Calculated properties

Q: What does HSE06 on r2SCAN geometries give for an O atom (bonded to 1 Ga and 3 Zn at 1.81 to 2.32 Å) in reduced-density amorphous InGaZnO₄ (ρ = 4.75 g cm⁻³) (pristine structure from quench run 3) (remark: such values missed their lab check; a learned potential made the glass)?
A: The ¹⁷O quadrupole coupling constant (C_Q) is 3.33 MHz.